Computed values

[DD-PBE0 on HSE06 geometries] β-silicon nitride, Au interstitial (Au(i)), charge 0, spin 1/2, about C3h symmetry, nucleus: Si with 4 N at 1.73 Å, 6.06 Å from the atom with the most spin, mean of 6 alike: N↑ − N↓ in the atom's Voronoi cell = 0.000 electrons
[r2SCAN on HSE06 geometries] β-silicon carbide, Si vacancy neighboring a substitutional O impurity at the C site (VSi–OC), 3C polytype, charge 0, spin 1, about C3v symmetry, nucleus: Si with 4 C at 1.88 to 1.89 Å, 4.66 Å from the atom with the most spin, mean of 6 alike: N↑ − N↓ in the atom's Voronoi cell = 0.004 electrons